| compound | case | method | remark | O 1s core-level binding energy shift relative to the O average in the defect-free film [eV] |
|---|---|---|---|---|
| amorphous Ga-Zn mixed oxide with a molar Ga-to-Zn ratio of 1:2 | O atom (neighbours Ga at 1.84 Å (which has 4 O), Zn at 1.91 Å (3 O), Zn at 1.92 Å (4 O); 3.41 Å from the defect) at an O vacancy (charge +2; the missing O was bonded to 1 Ga and 3 Zn; nearest metals Zn at 2.3 Å, Zn at 2.8 Å, Zn at 3.3 Å, Zn at 3.3 Å and Zn at 3.6 Å) | HSE06 ΔSCF on r2SCAN geometries | not checked against measurements; a learned potential made the glass; includes a lasting rearrangement of the glass; without the cell's charged background, about 0.2 eV higher per unit of positive charge | 0.31 |